We ran r2SCAN meta-GGA on oxygen vacancy near the a-SiO2/a-InGaZnO4 interface (at a depth of 1.6 Å in amorphous SiO2 from interface 1) (remark: one site in one model; one charge is only metastable; the same calculation in HSE06 missed its lab check) and found that its Et − Ev (+2/0), a-InGaZnO4 is 2.22 eV.